Simulation summary

## monoclinic O$_{4}$SiTi (space group C2)
SevenNet-l3i5 (machine-learned potential) results
remark: without LO-TO splitting
highest zone-center phonon: 1139 cm⁻¹

## rhombohedral GeSiSn$_{2}$ (space group R3m), at 0.5 GPa
GFN1-xTB (tight binding) results
remark: without LO-TO splitting
highest zone-center phonon: 393 cm⁻¹

## MnFePtPd9 (space group P3m1)
MACE-MPA-0 (machine-learned potential) results
remark: without LO-TO splitting
highest zone-center phonon: 211 cm⁻¹

## TiAl (space group P4/nmm), -1% uniaxial strain along [100]
DFT (PBEsol) results
remark: without LO-TO splitting
highest zone-center phonon: 280 cm⁻¹